Q: What does r2SCAN+rVV10 give for a short-circuited Pt(110)/Hf0.5Zr0.5O2(100)/Pt(110) capacitor with a tetragonal (P42/nmc) film (8 cation planes thick, ordered alloy, clamped to the polar phase's lattice, pseudocubic indices, fourfold axis in the plane along the polar phase's long axis, fcc Pt strained to fit the film, abrupt single-domain model, at the wider of its two interfaces) (remark: not checked against measurements; the electrode is strained by up to 5.7%; an electrode reconstructed; the film reconstructed here)?
A: The area-normalised count of contacts from film zirconium to electrode platinum is 12.6 per nm², the shortest Zr(film)–Pt(electrode) distance is 2.81 Å and the average Zr(film)–Pt(electrode) contact distance is 3.17 Å.